| formula | symmetry | case | method | remark | surface energy γ [J m-2] |
|---|---|---|---|---|---|
| LiNbO3-type ZnSnO3(01-12) surface | R3c | - | DFT (PBEsol) | may be polar | 1.42 |
| Bi4Te(01-13) surface | P-3m1 | - | r2SCAN+rVV10 | - | 0.48 |
| Ti4Co3 | R-3 | (14-50) surface | r2SCAN meta-GGA | - | 2.14 |
| BaCu2SnSe4(2 1 1) surface | Ama2 | - | r2SCAN+rVV10 | may be polar | 0.58 |
| ZnInAsTe(01-18) surface | R3m | - | r2SCAN+rVV10 | - | 0.58 |
| CaSnO3(1 1 0) surface | I4/mcm | - | r2SCAN meta-GGA | - | 1.25 |
| Tb3As2S | Immm | (010) surface | r2SCAN+rVV10 | - | 0.92 |
| Ag2CdSiTe3S | Cm | (001) surface, another cut | r2SCAN+rVV10 | may be polar | 0.73 |